Simulation summary

- La3ScGa2Te9 [P31m]: vdW-DF2 (remark: doubtful: it includes the strain energy of another functional's geometry) energy of mixing from LaScTe3 and LaGaTe3 in the P3m1 structure 8.946 meV/atom